Relaxed structures from a DFT study of these cases:
- an As vacancy with added H near the interface of Al2O3 on In-terminated InAs(001)
- an As vacancy near the interface of Al2O3 on In-terminated InAs(001)

They can include metastable forms and reference structures, such as a clean host or a free molecule. Learned potentials proposed many of the starting structures, and made any amorphous part.

A periodic cell (Al62As39H3In48O104, charge +2), relaxed in r2SCAN:
256
Lattice="12.2171 0 0 0 12.2171 0 -0.1269 -0.2775 28.9809" pbc="T T T"
In 3.304 5.46 0.011
O 8.155 8.054 0.004
O 10.124 10.078 0.054
In 2.722 0.22 0.326
In 8.939 6.148 0.549
In 6.302 8.76 0.527
In 11.941 9.054 0.463
In 6.184 3.018 0.6
In 9.195 11.902 0.632
As 1.376 4.224 1.423
As 4.421 7.347 1.642
As 1.447 10.617 1.753
As 10.715 1.395 1.893
As 4.413 1.54 1.863
As 7.382 10.646 1.992
As 7.533 4.613 2.136
As 10.629 7.441 2.052
In 0.074 5.84 3.208
In 2.975 9.003 3.184
In 2.843 3.053 3.311
In 5.872 -0.029 3.435
In 9.151 2.978 3.369
In 9.044 9.075 3.361
In 0.002 12.103 3.411
In 5.878 6.079 3.482
As 1.475 7.487 4.788
As 1.452 1.474 4.92
As 7.535 1.459 4.86
As 4.368 4.5 4.939
As 10.692 4.49 4.878
As 7.489 7.603 4.921
As 4.408 10.534 4.862
As 10.593 10.602 4.88
In 9.069 6.025 6.319
In 12.131 9.018 6.313
In 5.999 2.987 6.366
In 12.125 2.966 6.437
In 5.992 9.116 6.441
In 2.934 12.102 6.384
In 9.018 12.106 6.38
In 2.926 6.069 6.468
As 4.479 1.426 7.892
As 10.544 1.435 7.901
As 7.524 4.531 7.888
As 10.554 7.566 7.893
As 1.4 10.571 7.898
As 1.385 4.524 7.988
As 4.499 7.573 7.982
As 7.495 10.643 7.999
In 2.974 2.97 9.395
In 9.025 2.972 9.376
In 2.99 9.147 9.448
In 12.051 12.101 9.364
In 5.937 -0.051 9.506
In 6.024 6.021 9.479
In 12.041 6.069 9.453
In 9.029 9.06 9.456
As 1.409 1.386 10.901
As 1.43 7.6 10.893
As 7.441 1.588 10.994
As 4.476 4.453 10.976
As 10.446 4.527 10.988
As 7.526 7.547 11.046
As 10.582 10.626 10.991
As 4.409 10.685 11.095
In 0.125 3.232 12.161
In 8.753 11.99 12.268
In 2.935 6.051 12.379
In -0.014 9.124 12.456
In 5.966 9.082 12.537
In 2.857 0.019 12.63
In 5.923 3.015 12.659
In 8.998 6.034 12.654
As 10.839 7.465 13.879
As 1.477 4.468 13.989
As 4.324 7.575 13.957
As 1.264 10.739 14.143
As 7.477 10.674 14.067
As 4.392 1.447 14.229
As 7.395 4.557 14.239
H 9.766 1.584 14.251
In 9.241 9.084 15.14
In 8.659 2.505 15.29
In 0.002 5.944 15.538
In 3.151 3.291 15.63
H 8.156 7.718 15.573
In 2.872 9.162 15.618
In 5.638 6.01 15.675
In 5.728 11.914 15.734
O 7.101 1.32 16.032
O 4.721 10.074 16.169
O 11.022 9.814 16.284
In 12.056 11.61 16.254
O 3.94 5.036 16.555
O 11.007 4.935 16.752
O 1.367 6.718 16.99
O 6.405 7.49 16.962
O 3.807 7.703 17.163
O 9.09 2.607 17.304
Al 5.209 8.745 17.252
O 1.514 0.038 17.354
O 2.317 2.645 17.421
O 8.578 9.602 17.398
O 9.797 7.513 17.468
O 1.644 9.587 17.486
O 11.495 1.241 17.566
Al 8.015 7.868 17.591
O 8.184 5.218 17.675
Al 9.856 5.767 17.684
Al 2.999 6.137 17.674
Al 7.158 1.263 17.787
Al 10.57 9.104 17.851
O 5.882 0.065 17.96
Al 0.973 1.585 18.02
Al 1.21 8.037 18.161
O 8.605 0.372 18.355
Al 8.257 3.671 18.459
Al 1.951 11.011 18.498
Al 9.992 1.595 18.569
O 5.936 9.605 18.57
Al 8.729 10.885 18.579
O 6.734 2.75 18.669
O 10.501 10.666 18.777
O 11.891 8.423 18.938
O 2.581 4.87 19.02
Al 2.847 3.126 19.081
O 3.515 11.101 19.064
Al 5.191 11.127 19.061
O 2.404 7.36 19.274
O 7.663 7.571 19.35
O 5.526 5.08 19.394
O 9.949 5.772 19.441
O 1.51 2.084 19.674
O 9.171 2.848 19.747
Al 6.358 6.449 19.916
O 0.856 11.431 19.915
Al 5.81 3.495 20.017
O 8.112 10.166 19.999
O 4.228 2.6 20.09
O 11.546 3.411 20.147
O 10.682 0.86 20.176
Al 6.645 9.104 20.229
Al 11.273 11.428 20.16
O 0.199 6.197 20.34
O 5.276 7.81 20.27
Al 11.119 5.02 20.496
Al 1.878 5.639 20.485
Al 3.559 7.876 20.515
Al 11.63 7.82 20.622
Al 9.013 6.613 20.74
O 5.639 10.686 20.805
O 9.892 8.132 20.96
Al 10.103 2.284 21.202
Al 0.598 2.74 21.176
O 7.438 6.064 21.273
O 3.008 9.355 21.275
Al 1.661 -0.151 21.431
O 6.728 3.557 21.54
O 3.085 6.479 21.479
Al 8.974 9.7 21.488
O 10.664 10.493 21.54
O 3.415 -0.011 21.607
O 5.988 1.042 21.617
Al 4.268 1.59 21.644
O 1.579 4.208 21.617
O 10.127 5.56 21.845
O 0.316 8.262 22.013
O 7.392 8.772 21.963
Al 4.165 10.552 21.965
O 1.071 1.297 22.143
Al 6.651 11.711 22.264
O 8.853 1.695 22.353
O 8.338 11.157 22.367
O 11.339 2.71 22.475
Al 1.713 9.292 22.547
O 0.905 10.882 22.488
Al 7.12 2.154 22.567
Al 7.073 5.143 22.729
O 3.905 2.644 22.944
O 5.267 5.151 22.96
Al 4.018 6.391 22.953
O 4.842 7.903 23.095
Al 11.482 10.739 23.117
O 5.431 10.904 23.209
Al 1.407 4.593 23.386
Al 6.543 8.14 23.411
Al 9.039 0.203 23.463
O 10.919 0.183 23.519
O 8.517 4.424 23.494
O 0.043 5.653 23.5
Al 0.015 1.565 23.599
Al 10.326 5.245 23.622
O 3.081 10.357 23.618
O 7.203 0.6 23.766
Al 0.019 7.498 23.843
Al 4.829 3.716 23.907
O 1.807 8.217 23.904
O 2.803 5.565 24.028
O 7.21 6.606 24.018
O 6.437 2.899 24.149
O 11.536 9.378 24.223
O 1.03 3.119 24.269
O 10.409 6.904 24.332
Al 4.312 11.312 24.464
O 4.544 0.7 25.045
O 6.598 9.071 24.992
O 8.97 11.354 24.962
Al 8.352 3.641 25.076
Al 2.726 9.177 25.103
O 0.752 0.847 25.216
O 10.125 4.155 25.234
Al 6.536 1.293 25.321
O 4.546 4.554 25.52
Al 7.526 10.468 25.546
Al 3.395 5.938 25.702
O 0.338 7.525 25.73
Al 7.364 6.427 25.815
O 3.637 7.734 25.767
O 4.243 10.168 25.813
O 8.223 2.021 25.863
Al 1.348 2.444 25.863
Al 12.025 9.296 25.955
Al 10.492 6.975 26.084
O 1.483 10.133 26.054
O 7.31 4.639 26.153
Al 5.254 8.432 26.228
O 6.489 11.749 26.215
O 11.431 10.948 26.442
Al 0.747 11.776 26.438
O 8.787 7.149 26.543
Al 4.145 1.422 26.614
O 5.91 6.88 26.64
Al 9.744 11.207 26.565
O 5.689 2.283 26.674
O 2.816 2.428 26.703
Al 10.938 4.034 26.785
Al 5.703 4.084 26.761
O 8.468 9.993 26.945
O 0.201 3.111 26.986
O 2.298 5.645 27.049
O 10.777 8.485 27.04
O 11.4 5.712 27.064
Al 5.152 11.006 27.131
Al 0.767 6.584 27.195
Al 8.747 1.826 27.581
O 4.088 0.014 27.745
O 9.548 0.261 27.705
O 5.547 9.428 27.749
Al 9.113 8.618 27.825
O 10.07 2.95 27.881
O 0.998 0.396 27.997
H 9.047 5.029 28.079
O 5.038 4.276 28.387
O 0.978 7.56 28.576
O 7.569 1.617 28.827
In 11.934 2.072 28.789

A periodic cell (Al62As39H3In48O104, charge +2), relaxed in r2SCAN:
256
Lattice="12.2171 0 0 0 12.2171 0 -0.1269 -0.2775 28.9809" pbc="T T T"
In 3.294 5.447 0.001
O 8.161 8.011 0.028
In 2.668 0.215 0.338
In 11.884 9.205 0.427
In 6.297 8.75 0.512
In 6.189 2.972 0.573
In 8.97 6.127 0.618
In 9.073 12.017 0.651
As 1.349 4.246 1.411
As 4.407 7.358 1.641
As 1.422 10.643 1.794
As 10.71 1.42 1.904
As 4.399 1.538 1.853
As 10.644 7.543 2.033
As 7.381 10.629 2.002
As 7.512 4.59 2.126
In 0.091 5.92 3.199
In 2.99 9.033 3.204
In 2.848 3.094 3.298
In 5.892 0 3.442
In 9.168 3.023 3.399
In 9.057 9.116 3.418
In 5.88 6.092 3.473
In -0.003 12.149 3.45
As 1.487 7.535 4.809
As 1.469 1.523 4.93
As 7.546 1.502 4.879
As 4.372 4.529 4.94
As 10.707 4.567 4.876
As 7.489 7.623 4.918
As 4.419 10.581 4.873
As 10.602 10.651 4.926
In 9.092 6.096 6.349
In 2.969 -0.047 6.411
In 9.052 -0.028 6.422
In 6.001 3.031 6.393
In 12.141 3.029 6.441
In 12.146 9.06 6.355
In 6.01 9.157 6.442
In 2.957 6.12 6.478
As 4.492 1.495 7.95
As 10.584 1.513 7.94
As 7.508 4.625 7.891
As 10.574 7.618 7.945
As 1.452 10.607 7.904
As 1.412 4.587 7.984
As 4.53 7.62 8
As 7.51 10.698 7.984
In 12.132 -0.069 9.374
In 2.978 3.07 9.447
In 9.035 3.103 9.366
In 5.984 -0.008 9.526
In 12.094 6.108 9.489
In 3.037 9.191 9.482
In 9.037 9.155 9.477
In 6.041 6.101 9.551
As 1.435 1.476 10.916
As 7.517 1.634 10.946
As 1.481 7.645 10.932
As 10.502 4.586 10.988
As 10.608 10.71 10.97
As 4.484 4.535 11.059
As 7.535 7.681 11.099
As 4.453 10.745 11.126
In 11.972 2.889 12.329
In 9.183 0.222 12.36
In 0.029 9.237 12.418
In 2.872 6.06 12.509
In 2.944 0.151 12.612
In 5.993 2.994 12.604
In 9.154 6.215 12.59
In 6.044 9.256 12.66
H 10.588 1.551 12.945
As 10.942 7.606 13.907
As 1.361 4.311 13.966
As 7.436 4.705 14.027
As 4.304 7.69 14.044
As 7.683 10.993 14.013
As 1.213 10.967 14.084
As 4.548 1.47 14.273
H 7.969 7.889 15.044
In 9.198 9.166 15.088
In -0.017 5.901 15.475
In 2.886 9.499 15.473
In 3.192 3.292 15.558
In 5.766 6.08 15.622
In 6.043 -0.146 15.818
In 8.496 3.421 15.973
O 7.327 1.662 16.311
O 11.028 9.801 16.279
O 4.74 10.141 16.263
O 4.034 5.026 16.436
O 10.538 5.188 16.387
In 12.117 11.565 16.353
O 6.474 7.641 16.845
O 1.398 6.597 16.945
O 1.717 -0.056 17.313
Al 5.12 8.71 17.26
O 2.506 2.618 17.422
O 7.961 4.951 17.441
O 1.665 9.516 17.429
O 8.566 9.896 17.377
Al 9.466 5.912 17.502
O 9.419 7.658 17.523
O 11.737 1.179 17.648
Al 3.042 6.005 17.568
O 3.869 7.566 17.579
O 9.508 2.905 17.726
Al 10.486 9.125 17.821
Al 7.738 8.364 17.85
Al 7.384 1.342 18.033
Al 1.237 1.492 18.003
O 6.177 0.029 18.066
Al 1.156 7.958 18.061
O 6.115 9.488 18.53
Al 2.074 10.901 18.471
O 8.858 0.565 18.594
Al 8.828 11.06 18.677
Al 10.497 1.876 18.8
O 11.774 8.27 18.78
O 10.573 10.66 18.798
Al 8.494 3.85 18.864
O 7.039 2.78 18.99
O 2.61 4.871 18.978
O 3.672 10.904 18.969
Al 5.344 11.044 19.025
Al 2.971 3.137 19.093
O 9.537 5.47 19.285
O 5.53 5.028 19.449
O 2.04 7.365 19.447
O 7.558 7.54 19.449
O 11.755 3.24 19.636
O 1.738 1.949 19.677
O 0.944 11.371 19.856
Al 6.229 6.448 20.014
O 8.152 10.127 19.993
O 4.339 2.559 20.091
Al 5.88 3.486 20.129
O -0.083 5.933 20.181
Al 11.365 11.369 20.182
O 9.417 3.124 20.259
Al 10.836 4.628 20.327
O 5.182 7.83 20.313
Al 6.628 9.062 20.339
O 10.814 0.834 20.351
Al 1.711 5.652 20.377
Al 3.433 7.822 20.436
Al 11.587 7.628 20.491
Al 8.922 6.538 20.741
O 5.67 10.619 20.793
O 9.863 8.028 20.867
Al 0.61 2.659 20.99
O 2.968 9.323 21.226
O 7.35 6.026 21.327
Al 1.693 -0.175 21.387
O 3.026 6.399 21.419
O 3.442 -0.069 21.542
Al 10.018 2.019 21.494
O 1.499 4.165 21.503
Al 9 9.642 21.495
O 10.661 10.436 21.518
Al 4.287 1.53 21.625
O 6.01 0.97 21.686
O 6.716 3.506 21.681
O 10.039 5.449 21.727
O 0.286 8.13 21.874
Al 4.145 10.477 21.939
O 7.396 8.732 22.006
O 1.056 1.265 22.08
O 11.377 2.756 22.324
Al 6.666 11.637 22.342
Al 1.63 9.223 22.433
O 0.872 10.848 22.398
O 8.363 11.091 22.437
O 8.788 1.602 22.621
Al 7.052 2.083 22.696
Al 7.01 5.098 22.786
O 3.856 2.579 22.909
Al 3.948 6.351 22.905
O 5.197 5.1 22.974
O 4.804 7.85 23.086
Al 11.465 10.75 23.084
O 5.397 10.818 23.192
Al 1.341 4.554 23.277
O -0.026 5.61 23.42
Al 6.495 8.107 23.446
O 10.9 0.196 23.489
Al 0.053 1.569 23.547
O 8.469 4.388 23.53
Al 10.274 5.207 23.529
O 3.046 10.332 23.567
Al 8.998 0.067 23.675
Al -0.038 7.457 23.744
O 1.755 8.174 23.81
O 7.14 0.443 23.888
Al 4.744 3.659 23.904
O 2.73 5.504 23.983
O 7.137 6.556 24.044
O 11.526 9.343 24.109
O 6.326 2.798 24.212
O 0.981 3.098 24.216
O 10.328 6.872 24.218
Al 4.276 11.265 24.441
O 6.548 9.047 25.008
Al 2.686 9.135 25.01
O 4.493 0.646 25.054
Al 8.36 3.611 25.119
O 9.005 11.211 25.126
O 0.761 0.832 25.166
O 10.123 4.12 25.209
Al 6.471 1.227 25.39
O 4.477 4.513 25.518
O 0.247 7.499 25.636
Al 7.48 10.447 25.613
Al 3.315 5.896 25.662
O 3.583 7.687 25.697
Al 1.314 2.435 25.826
Al 7.281 6.357 25.828
O 4.198 10.117 25.783
O 8.179 1.978 25.864
Al 11.989 9.289 25.851
O 1.457 10.105 25.947
Al 10.441 6.955 25.968
O 7.251 4.575 26.166
Al 5.181 8.396 26.224
O 6.42 11.717 26.286
O 11.433 10.927 26.391
Al 0.733 11.75 26.386
O 8.74 7.025 26.522
Al 4.076 1.372 26.618
O 5.631 2.219 26.739
O 2.79 2.435 26.651
O 5.857 6.856 26.665
Al 5.634 4.025 26.757
Al 10.923 4.033 26.769
O 10.596 8.547 26.795
Al 9.77 10.895 26.889
O 0.188 3.115 26.963
O 2.237 5.673 27.045
O 11.354 5.729 27.015
Al 0.707 6.622 27.137
O 8.234 9.887 27.066
Al 5.06 10.952 27.136
Al 8.752 1.751 27.552
O 3.99 -0.036 27.735
O 9.534 0.198 27.707
Al 8.999 8.474 27.72
O 10.05 2.909 27.829
O 5.406 9.372 27.772
O 0.977 0.381 27.952
H 9.155 5.016 28.155
O 5.008 4.248 28.39
O 0.844 7.758 28.396
In 11.902 2.034 28.748
O 10.024 9.974 28.728
O 7.602 1.54 28.847

A periodic cell (Al62As39H3In48O104), relaxed in r2SCAN:
256
Lattice="12.2171 0 0 0 12.2171 0 -0.1269 -0.2775 28.9809" pbc="T T T"
O 8.149 8.01 0.016
In 2.676 0.212 0.328
In 11.894 9.184 0.426
In 6.276 8.751 0.482
In 6.175 2.986 0.567
In 8.961 6.134 0.631
In 9.086 11.986 0.66
As 1.343 4.248 1.403
As 4.394 7.352 1.627
As 4.393 1.541 1.849
As 1.415 10.644 1.789
As 10.699 1.41 1.908
As 10.635 7.548 2.046
As 7.362 10.619 1.992
As 7.495 4.595 2.13
In 0.069 5.909 3.218
In 2.969 9.021 3.208
In 2.828 3.083 3.306
In 5.885 -0.003 3.447
In 9.138 3.007 3.41
In 9.034 9.116 3.437
In 5.855 6.09 3.483
In 12.197 12.134 3.465
As 1.463 7.53 4.821
As 1.444 1.517 4.939
As 7.521 1.497 4.901
As 4.345 4.524 4.949
As 10.685 4.545 4.879
As 7.466 7.617 4.929
As 4.399 10.577 4.862
As 10.581 10.642 4.948
In 5.957 3.017 6.432
In 9.071 6.078 6.364
In 12.115 9.043 6.401
In 2.947 12.154 6.424
In 9.043 -0.022 6.463
In 12.103 3.007 6.475
In 2.916 6.099 6.506
In 5.978 9.156 6.454
As 7.484 4.615 7.899
As 1.423 10.611 7.923
As 4.438 1.478 7.978
As 10.563 1.506 7.995
As 1.374 4.565 8.01
As 4.486 7.625 8.003
As 10.555 7.569 7.974
As 7.477 10.694 7.986
In 8.993 3.108 9.431
In 12.158 -0.051 9.461
In 2.885 3.011 9.516
In 6.008 6.106 9.549
In 9.015 9.146 9.477
In 2.982 9.175 9.516
In 5.963 -0.008 9.557
In 12.046 6.04 9.574
As 10.561 10.694 10.947
As 7.502 1.587 10.973
As 4.448 4.53 11.019
As 1.448 7.611 10.972
As 1.292 1.569 11.074
As 10.488 4.51 11.094
As 7.484 7.697 11.089
As 4.407 10.743 11.142
In 9.406 0.405 12.412
In 12.147 9.201 12.41
In 2.846 5.998 12.539
In 2.896 0.174 12.611
In 5.995 3.042 12.566
In 9.042 6.156 12.572
In 11.44 2.534 12.686
In 5.972 9.232 12.692
As 1.297 4.229 13.908
As 10.85 7.559 13.908
As 7.734 11.017 13.856
As 7.455 4.634 14.078
As 4.278 7.607 14.094
As 1.158 10.947 14.063
As 4.518 1.552 14.254
H 10.415 2.845 14.712
In 9.163 9.197 15.057
H 7.831 8.023 15.173
In 0.066 5.906 15.439
In 2.803 9.454 15.416
In 6.343 0.171 15.604
In 3.152 3.387 15.56
In 5.865 5.993 15.628
In 9.059 3.403 15.811
O 7.587 1.74 16.25
O 11.003 9.82 16.253
O 4.511 9.886 16.417
In 12.122 11.569 16.362
O 4.054 5.092 16.503
O 10.693 5.22 16.492
O 1.5 6.665 16.945
O 6.35 7.518 16.974
O 1.752 -0.059 17.284
O 8.075 4.914 17.322
O 2.536 2.637 17.438
Al 5.016 8.587 17.432
O 8.565 9.896 17.398
Al 9.507 5.931 17.494
O 9.365 7.661 17.453
O 1.662 9.501 17.497
O 11.786 1.164 17.677
Al 3.047 5.982 17.659
O 9.591 2.897 17.777
Al 7.694 8.352 17.814
Al 10.419 9.137 17.78
O 6.302 0.054 17.95
Al 7.508 1.397 17.967
Al 1.288 1.48 18.004
Al 1.082 7.962 18.09
O 3.869 7.488 18.239
O 6.128 9.478 18.526
Al 2.135 10.914 18.455
O 8.922 0.581 18.615
O 11.668 8.226 18.725
Al 8.839 11.078 18.68
Al 10.554 1.865 18.825
Al 8.519 3.869 18.793
O 10.59 10.671 18.773
Al 5.41 11.093 18.909
O 7.071 2.796 18.95
O 2.569 4.875 19.017
O 3.725 11.042 18.986
Al 2.983 3.149 19.111
O 9.523 5.487 19.284
O 5.586 5.052 19.449
O 7.592 7.561 19.45
O 1.779 7.41 19.587
O 1.765 1.953 19.691
O 11.76 3.22 19.671
O 0.973 11.393 19.833
Al 6.256 6.482 20.034
O 8.184 10.146 20
O 4.374 2.582 20.081
Al 5.928 3.497 20.105
O 12.081 5.885 20.209
Al 3.473 7.788 20.163
Al 11.392 11.371 20.155
O 9.413 3.16 20.285
Al 10.791 4.599 20.338
Al 6.661 9.089 20.342
O 10.84 0.833 20.377
Al 1.667 5.68 20.41
O 5.258 7.869 20.439
Al 11.613 7.611 20.46
Al 8.936 6.555 20.734
O 5.727 10.679 20.73
O 9.888 8.03 20.879
Al 0.628 2.663 21.006
O 3.025 9.283 21.12
O 7.373 6.049 21.34
O 3.11 6.407 21.303
Al 1.716 -0.173 21.373
O 3.463 -0.059 21.539
Al 10.029 2.034 21.493
O 1.505 4.176 21.523
Al 9.037 9.64 21.489
O 10.694 10.439 21.495
Al 4.316 1.535 21.603
O 6.038 0.982 21.676
O 6.745 3.508 21.671
O 10.021 5.448 21.742
Al 4.182 10.468 21.83
O 0.27 8.121 21.876
O 7.43 8.756 22.019
O 1.073 1.258 22.089
O 11.389 2.75 22.347
Al 1.69 9.177 22.343
Al 6.694 11.632 22.294
O 0.913 10.812 22.356
O 8.399 11.1 22.426
O 8.812 1.604 22.634
Al 7.076 2.087 22.687
Al 7.035 5.101 22.773
Al 3.976 6.368 22.82
O 3.873 2.578 22.89
O 5.221 5.105 22.944
Al 11.51 10.738 23.051
O 5.417 10.798 23.124
O 4.818 7.835 23.187
Al 1.346 4.564 23.285
O -0.023 5.616 23.433
Al 6.52 8.108 23.441
O 10.931 0.175 23.488
Al 0.061 1.565 23.547
O 8.475 4.377 23.538
Al 10.275 5.215 23.527
O 3.071 10.298 23.499
Al 9.022 0.059 23.666
Al -0.035 7.477 23.717
O 1.759 8.173 23.768
O 7.154 0.429 23.878
Al 4.759 3.67 23.87
O 2.753 5.527 23.926
O 7.171 6.557 24.039
O 11.52 9.352 24.105
O 6.333 2.792 24.2
O 0.996 3.105 24.222
O 10.329 6.88 24.216
Al 4.289 11.246 24.363
O 4.494 0.617 25.021
Al 2.691 9.137 24.956
O 6.575 9.058 25.001
Al 8.364 3.609 25.124
O 9.022 11.222 25.134
O 0.763 0.84 25.171
O 10.122 4.124 25.221
Al 6.481 1.22 25.369
O 4.477 4.515 25.486
Al 3.326 5.915 25.612
O 0.26 7.513 25.622
Al 7.493 10.457 25.608
O 3.555 7.704 25.709
O 4.213 10.118 25.726
Al 1.317 2.443 25.83
Al 7.286 6.357 25.818
Al 11.996 9.295 25.836
O 8.183 1.978 25.868
O 1.467 10.117 25.909
Al 10.447 6.957 25.962
O 7.246 4.573 26.166
Al 5.175 8.402 26.177
O 6.432 11.723 26.282
O 11.447 10.924 26.413
Al 0.745 11.751 26.38
O 8.746 7.018 26.525
Al 4.074 1.353 26.578
O 2.797 2.426 26.643
O 5.85 6.864 26.631
O 5.621 2.209 26.707
Al 5.623 4.012 26.729
Al 10.928 4.036 26.776
O 10.603 8.547 26.789
Al 9.777 10.897 26.884
O 0.195 3.12 26.971
O 2.243 5.664 27
O 11.367 5.734 27.003
Al 0.722 6.625 27.111
O 8.243 9.888 27.062
Al 5.052 10.95 27.09
Al 8.75 1.749 27.557
O 3.979 -0.048 27.704
O 9.523 0.19 27.718
Al 9.003 8.473 27.717
O 5.394 9.374 27.738
O 10.058 2.901 27.83
O 0.983 0.382 27.95
H 9.188 5.022 28.177
O 4.998 4.245 28.363
O 0.856 7.735 28.395
O 10.028 9.955 28.733
O 7.59 1.567 28.841
In 11.911 2.039 28.762
In 3.155 5.171 28.949
